Simulation summary

LDA on r2SCAN+rVV10 geometries run on short-circuited MoSi2(110)/wurtzite AlN(0001)/MoSi2(110) capacitor, 8 cation planes thick, tetragonal MoSi2 strained to fit the film, abrupt single-domain model, polarized from bottom to top, with one N moved from the film's outermost layer into the electrode at the top interface, one per 75 Å², neutral cell (remark: not checked against measurements; an electrode reconstructed; includes the electrode's rearranging) finished: energy to remove that N from the film and insert it into the electrode = 4.22 eV
rev-vdW-DF2 run on BBB adsorbed on Al/Rh-terminated RhAl(110) (remark: this method missed its lab check) finished: formation energy referenced to gas-phase BH3 and H2 = -1.68 eV
B3LYP-D4/C-PCM run on the intermediate in the aqueous cleavage of the Si-O bond of Si(OH)2-O in the ring Si(OH)2O(Si(OH)2O)2 (a cluster model of strained SiO2) by HF2⁻, 3 further explicit waters, etchant at 1 mol/L, associative path; at this point: adduct finished: Si–O(leaving group) distance = 1.760 Å, interatomic distance between Si and F in the new bond = 1.738 Å, entering group–reaction centre–leaving group bond angle = 175 °
HSE06-D3//r2SCAN+rVV10 run on tBuNH2 adsorbed on bare α-Al2O3(0001), coverage 0.73 per nm², intact finished: adsorption energy, defined as E(adsorbate/surface) − E(surface) − E(free adsorbate) = -2.33 eV
HSE06 on r2SCAN geometries run on In2O3 in the amorphous state, O atom (bonded to 4 In; 3.68 Å from the defect) at an O vacancy (charge 0; the missing O was bonded to 3 In; nearest metals In at 1.7 Å, In at 2.1 Å, In at 2.3 Å, In at 3.3 Å and In at 4.0 Å) (remark: such values missed their lab check; a learned potential made the glass; the structure isn't a minimum in HSE06; it may ionize in a larger cell) finished: C_Q(¹⁷O) = 4.77 MHz
rev-vdW-DF2 run on atomic H adsorbed on Al-terminated θ-CuAl2(001) precovered with 8.2 CH3 per nm², A = 1.46 nm² finished: closest H(ads)–Al(surf) contact = 1.72 Å
ωB97M-V//ωB97X-D3(BJ) run on the gas-phase ion-pair formation e⁻ + SnCl(OH) → Sn(OH)⁺ + Cl⁻ + e⁻ (remark: not checked against measurements) finished: thermochemical threshold at 0 K = 7.25 eV
ωB97M-V//ωB97X-D3(BJ) run on gas-phase dissociation Mo(C4H6)(CO)⁻ → Mo(CO)⁻ + 1,3-C4H6, ligand: butadiene (remark: not checked against measurements; a ground state's spin is unsure; spin-contaminated) finished: dissociation energy at 0 K = 2.67 eV
ωB97X-D3(BJ) run on gaseous AlO2⁻, singlet, anion of: aluminium dioxide finished: net Hirshfeld charge on the Al atom = 0.46 e, Hirshfeld partial charge on each oxygen atom = -0.73 e
r2SCAN+rVV10 run on tetragonal (P42/nmc) HfO2 with Cd on 9.38% of the cation sites and compensating vacancies on 4.69% of the O sites, stress-free, one quasi-random Hf29Cd3O61 cell (remark: this method missed its lab check; the tetragonal cell is distorted, and is tetragonal only on average; linear only in small fields) finished: mean static k value at fixed strain = 30.9, smallest principal component of the clamped static dielectric tensor = 23.5, intermediate principal value of the clamped static dielectric tensor = 28.7, largest principal static εr at constant strain = 40.5
r2SCAN on r2SCAN+rVV10 geometries run on adsorbate-free CoSi2(111) cut to expose an intact Si-Co-Si sandwich layer, surface Si atom (bonded to 3 Co and 3 Si, and to N of the adsorbate; level with the adsorbate-free surface's top heavy atom) beside intact adsorbed HNMe2, at a coverage of 0.91/nm² finished: Bader atomic charge q(Si) in the electronic ground state = 0.86 e, Si Bader charge (core-hole state, incl. hole charge) = 0.01 e
LAK on r2SCAN geometries run on amorphous InGaZnO4, O atom (bonded to 2 In, 1 Ga and 1 Zn; 3.56 Å from the defect) at interstitial H (charge -1; as a hydroxyl; nearest metals In at 2.6 Å, Zn at 2.6 Å, Ga at 2.7 Å, In at 2.7 Å and In at 2.7 Å) (remark: such values missed their lab check; a learned potential made the glass; metals trap two of the electrons, and in HSE06 such forms are almost never as stable as charge +1) finished: C_Q(¹⁷O) = 1.69 MHz
ωB97M-V//ωB97X-D3(BJ) run on gas-phase dissociation AlCl2(SMe)⁻ → AlCl(SMe) + Cl⁻ (remark: not checked against measurements) finished: dissociation energy at 0 K = 2.44 eV
harmonic transition-state theory on r2SCAN+rVV10//rev-vdW-DF2 run on reaction chain-C6* → CCCCC* + C* on Al/Ir-terminated IrAl(110), chain-C6: a chain of bare carbon atoms (remark: the same calculation in rev-vdW-DF2 missed its lab check on barriers) finished: log10(kf/s⁻¹) at 200 °C = -8.5, log10(kf/s⁻¹) at 300 °C = -4.8, log10(kf/s⁻¹) at 400 °C = -2.2, log10 of the reverse rate constant in s⁻¹ at 300 °C, per site at unit coverages = 0.4
ωB97M-V//ωB97X-D3(BJ) run on gaseous EtSH, name: ethanethiol finished: S 3p contribution to the hole orbital after ionisation without geometry relaxation = 92 %, rms radius of the hole orbital for vertical ionization = 1.4 Å
ωB97M-V//ωB97X-D3(BJ) run on the gas-phase dissociative electron attachment e⁻ + InCl2(NiPr2) → InCl2⁻ + NiPr2 (remark: not checked against measurements) finished: thermochemical threshold at 0 K = -0.85 eV